Computed values

[HSE06@PBE] arsenic telluride (As2Te3) (space group C2/m), neutral tellurium vacancy defect (Vac_Te) (site 1 of 3), 30-atom cell (remark: doubtful): calculated HOMO-LUMO gap = 0.265 eV
[r²SCAN+D4] Ga3InSb4 (space group Cm), Mg substituting for In, 1 in 4: calculated HOMO-LUMO gap = 0.000 eV